Computed values

We ran r2SCAN on C on N's site with added H near the interface of Al2O3 on GaN(0001) (6.1 Å deep in GaN, interface 2, N-face (000-1) GaN/Al2O3) (remark: one site in one model; this method missed its lab check) and found that its equilibrium C-H bond length, charge state 0 is 1.095 Å, its carbon–hydrogen harmonic stretching wavenumber, charge state 0 is 3013 cm^-1, its anharmonic C–H stretch-mode frequency at charge state 0 is 2880 cm^-1, its harmonic C-D stretch wavenumber at charge state 0 is 2212 cm^-1 and its anharmonic C-D stretching frequency, charge state 0 is 2140 cm^-1.